## C49-titanium disilicide, Cd(Si) center (12-fold site), substituted fraction x = 1/20
r2SCAN-L results
density of states within about 0.4 eV of the Fermi level: 0.302 states/eV per atom